Computed values

the PF3 adsorbate on the Al/Rh-terminated RhAl(110) facet was studied in rev-vdW-DF2, where its nearest-neighbour P_ads–Rh_surf distance equals 2.18 Å and its F–P bond length in the adsorbate equals 1.58 Å.